DFT results

Compound & System & Functional & Remark & Result \\
\hline
bare Ru(0001) & reaction [C2H5O]* + Ru(chd)(CO)3 → [C2H5O]Ru(chd)(CO)2* + CO (Ru(chd)(CO)3 = tricarbonyl(1,3-cyclohexadiene)ruthenium) at a full inhibitor layer of ethanol (bound by EtOH → C2H5O* + ½ H2; 5.7 per nm²), less one molecule per cell,, 1.57 nm² cell & rev-vdW-DF2//r²SCAN+rVV10 & not checked against measurements; a spectator ligand has slipped on or left its metal & E(adsorbed products) − E(separated reactants) -1.59 eV; ΔE$_{rxn}$ (separated reactants → separated products) 0.24 eV \\
the reaction Mo(N(CH3)2)2* + H* → Mo(N(CH3)2)* + HN(CH3)2* on Mo(110) & - & r²SCAN+rVV10//rev-vdW-DF2 & this method puts whole depositions too far uphill & reaction energy E$_{rxn}$, non-interacting separate adsorbates 1.41 eV \\